1. NbIrGa (No. 187): DFT-r2SCAN plasma energy 5.79 eV, RMS Fermi velocity 7.34 ×10⁵ m/s, interconnect figure of merit ρλ 10.9 ×10⁻¹⁶ Ω m², plasma frequency along the direction where it is lowest 4.72 eV, Drude plasma energy (maximum over directions) 7.48 eV, product of bulk resistivity and mean free path (ρ<sub>0λ</sub>) along the optimal axis 6.37 ×10⁻¹⁶ Ω m²